r²SCAN+SOC run on IrGe4 (Ccce) finished: N(E) within ~0.2 eV of EF = 0.292 states/eV per atom
r2SCAN meta-GGA run on CaPd12Sn3 (P4/mmm), Sn-site Pb (site 2 of 2), 1 in 6 finished: N(E) within ~0.4 eV of EF = 0.488 states/eV per atom
DFT-LDA run on Al2B2P3Sb(11-20) (R3m), 7.3 Å film finished: electron affinity χ = 4.52 eV
HSE06 hybrid DFT run on Mg2Zn3Al2, (010) film, about 10 Å thick (on the ordered crystal's own axes), with Cd for the outermost Mg finished: calculated VBM–CBM gap = 0.00 eV
r2SCAN meta-GGA run on RhCu4Al5(110) (P4/m), 18.6 Å film finished: N(E) within ~0.2 eV of EF = 0.267 states/eV per atom
HISS run on RhSbS3 (P21/m), sheet, 1 layer finished: calculated VBM–CBM gap = 1.44 eV
r2SCAN meta-GGA run on Mg4Au3As(10-10) (R-3m), 5.3 Å film (remark: doubtful: it includes the strain energy of another functional's geometry) finished: specific surface energy = 0.72 J/m²
DFT (PBEsol) run on aragonite (CaCO3), (001) surface, 4.0 Å film finished: ionization potential = 5.49 eV
vdW-DF run on Sr3SiO (Imma) finished: hole effective mass mh* harmonically averaged over directions = 0.117 m_e
rVV10 run on Mo2SeTe3 (Pm), two-dimensional (2D) nanosheet, 3 layers finished: N(E) within ~0.2 eV of EF = 0.311 states/eV per atom
HSEsol run on AgCuIn2Bi2 (F222), (110) surface, 7.2 Å film (remark: doubtful: it includes the strain energy of another functional's geometry) finished: specific surface energy = 0.54 J/m²
vdW-DF-cx run on WNi3Zn2 (P4/mmm), (110) surface, 5.6 Å film (remark: doubtful: it includes the strain energy of another functional's geometry) finished: specific surface energy = 2.53 J/m²
HSE06 hybrid DFT run on ScPd (Pm-3m), Pd-site Au, 1 in 16 finished: N(E) within ~0.4 eV of EF = 0.505 states/eV per atom
HSE06 hybrid DFT run on Zr4RuN2 (Cmcm), Zr-site Sc (next to 2 N and 2 Ru), 1 in 16 finished: N(E) within ~0.4 eV of EF = 0.344 states/eV per atom
PBEsol+U run on K2H2VOF5 (C2/c) finished: highest spin magnetic moment among all atomic sites = 1.897 μ_B
HSE06 hybrid DFT run on In2AlGa2As4Bi (C2221) finished: calculated VBM–CBM gap = 0.26 eV
HSE06 hybrid DFT run on SnSiO4 (F-43m) (remark: doubtful: the cell isn't fully relaxed) finished: V/N = 22.1 A^3/atom
TM run on CaInAlS4 (Cmcm), neutral Ca antisite on the In site, 28-atom cell (remark: doubtful) finished: total magnetization of the cell = 0.333 μ_B, highest spin magnetic moment among all atomic sites = 0.092 μ_B
r2SCAN meta-GGA run on MgMnTeO6 (P312), neutral Mn interstitial, 27-atom cell (remark: not the ground state) finished: total magnetization of the cell = 10 μ_B, highest spin magnetic moment among all atomic sites = 2.569 μ_B
WC run on ZnTiNb2O8 (P2), neutral Nb vacancy (4-fold site), 24-atom cell finished: total magnetization of the cell = 5 μ_B, highest spin magnetic moment among all atomic sites = 0.999 μ_B
r2SCAN meta-GGA run on Ca2Rh2Sb (C2/c) finished: N(E) within ~0.2 eV of EF = 0.293 states/eV per atom
HSE12 run on Ba3Ta2O8 (R-3m), Ta-site W, 1 in 4 finished: calculated max. energy gap near EF = 5.557 eV, calculated energy separation between the highest filled and lowest empty states = 0.000 eV, total magnetization of the cell = 1 μ_B, highest spin magnetic moment among all atomic sites = 0.709 μ_B
PBEsol+SOC run on CaLaCo4As4 (P4/mmm), (101) surface, 3.7 Å film finished: WF = 4.58 eV
PBEsol+D3(BJ) run on CaSn2Ge2O9 (C2) finished: calculated VBM–CBM gap = 2.33 eV